According to DFT-HSE06, the NbNi₄Al₅ (101) surface [#123] (8.4 Å film) has a theoretical band gap of 0.00 eV.
According to PET-OMat-S (machine-learned potential), Mn₂Pt₆Ni [#69] (remark: not the ground state) has a shear modulus (Hill average) of 69.02 GPa, a Young's modulus (Hill average) of 181.1 GPa, a Poisson's ratio (Hill average) of 0.312, a longitudinal speed of sound in a polycrystal of 3.862 km/s, a transverse speed of sound in a polycrystal of 2.019 km/s and an elastic Debye temperature of 275.2 K.